DFT results

Task: estimate the DFT-HSE06 result for Ba on Hf's site next to a vacancy of O in monoclinic HfO2 (P21/c) (charge -3, spin 1/2, on the O site with 3 Hf at a mean 2.08 Å, about C1 symmetry, nucleus: Ba with 7 O at 2.39 to 3.08 Å, part of the defect, 3.39 Å from the atom with the most spin).
Answer: Ba-137 NQCC -116 MHz, quadrupole asymmetry parameter 0.64, spin density integrated over the atom's Voronoi cell 0.023 electrons, PAW-sphere p spin population of the atom 0.003 electrons and d contribution to the site's PAW-sphere spin magnetisation 0.007 electrons